{"formula": "2H-NbS2", "xc": "r²SCAN+rVV10", "density of states within about 0.4 eV of the Fermi level [states/eV per atom]": 0.689}
{"formula": "ordered Hf0.5Zr0.5TiAs", "sg": "I4mm", "case": "Ti_{Zr} (q = 0) center, 30-atom cell, from the pure elements", "xc": "r²SCAN", "formation energy [eV]": 0.64}